{"formula": "titanium disilicide", "sg": "Cmcm", "case": "interstitial O diffusion, fastest direction: [001]", "xc": "r²SCAN + harmonic transition-state theory", "remark": "not checked against measurements; most of the impurity would be trapped at vacancies, so a measured diffusivity would be lower; reaching this path from the most stable site may cost more", "log10 of the diffusivity in m²/s (100 °C)": -15.7, "log10 of the diffusivity in m²/s (400 °C)": -11.5, "log10 of the diffusivity in m²/s (800 °C)": -9.6, "activation energy of diffusion (Arrhenius slope at 400 °C) [eV]": 0.69, "log10 of the diffusion prefactor D0 in m²/s (400 °C)": -6.3}